Bi1 Ca1 Na1 Nb1 O6 in F-43m, no. 216 by LAK -> average DOS within approximately ±0.2 eV of the Fermi level 0.156 states/eV per atom
Nb1 S2 Se2 W1, 2D sheet by LDA -> average DOS within approximately ±0.2 eV of the Fermi level 0.507 states/eV per atom
Nb1 Si2 Ta1 in R-3m, no. 166, at p = 8 GPa by r²SCAN -> average DOS within approximately ±0.2 eV of the Fermi level 0.559 states/eV per atom, Fermi velocity averaged over the Fermi surface 5.426 10⁵ m/s
Ge2 Ni1 Ru2 Si1 in P3m1, no. 156 by PBE -> average DOS within approximately ±0.2 eV of the Fermi level 0.961 states/eV per atom
C3 Ge1 Si3 Sn1 in Pm, no. 6, under biaxial strain of -1.6% in the (010) plane by LDA -> average DOS within approximately ±0.2 eV of the Fermi level 0.066 states/eV per atom, strain energy per atom 7.209 meV/atom, mean biaxial stress (tension positive) -5.380 GPa
Se4 Sn1 Zr1, 2D sheet by r²SCAN -> average DOS within approximately ±0.2 eV of the Fermi level 0.147 states/eV per atom
Co3 Ru1 Si4 in R3, no. 146 by LDA -> average DOS within approximately ±0.2 eV of the Fermi level 0.759 states/eV per atom, max. atomic spin moment ms 0.001 μ_B
ZrRuSi in P-62m, +1% biaxial strain in the (11-20) plane by AM05 -> average DOS within approximately ±0.2 eV of the Fermi level 0.459 states/eV per atom